Calculated properties

r2SCAN predicts that Pd3Pt4In (space group I4/mmm) has a D(E_F) of 1.16 per eV per atom.

r2SCAN predicts that YPdCuGa2 (space group I-4m2) has a D(E_F) of 0.56 per eV per atom.

r2SCAN gives ZrCu2Zn20 (space group Fd-3m) a D(E_F) of 0.30 per eV per atom.

r2SCAN predicts that Hf3In (space group Pm-3m) has a D(E_F) of 0.74 per eV per atom.

r2SCAN predicts that Ca3Pd2Pt (space group Cmmm) has a D(E_F) of 0.30 per eV per atom.

r²SCAN+rVV10 gives BaPb2Sb2 (space group R-3m) a D(E_F) of 0.009 per eV per atom.

r2SCAN gives Ca7Tl3N2 (space group Cmmm) a D(E_F) of 0.42 per eV per atom.

r2SCAN predicts that Ag2CoCr2S6 (space group C2/m) has a D(E_F) of 0.067 per eV per atom.

r2SCAN predicts that Hf2Co3Si4 (space group Cmce) has a D(E_F) of 0.45 per eV per atom.

r2SCAN predicts that Nb4Au (space group Fmmm) has a D(E_F) of 0.89 per eV per atom.

r2SCAN predicts that MgMnPt4Al2 (space group R-3m) has a D(E_F) of 0.40 per eV per atom.

r2SCAN predicts that Mg2PdGa6 (space group C2/m) has a D(E_F) of 0.30 per eV per atom.